Q: What does r2SCAN give for CsCl-type SnSb?
A: The crystallographic density Dx is 7.302 g cm⁻³, the mean nearest-neighbour (NN) spacing is 3.287 angstrom, the lattice parameter a is 3.796 angstrom and the minimum Sn–neighbor distance d_min is 3.287 angstrom.
Experiment gives SnSb (phase not stated) a density of 6.94 g/cm³.

Task: estimate the PBE result for HfNiPb (F-43m) (remark: without LO-TO splitting).
Answer: highest-frequency Γ mode without LO–TO splitting 204 cm⁻¹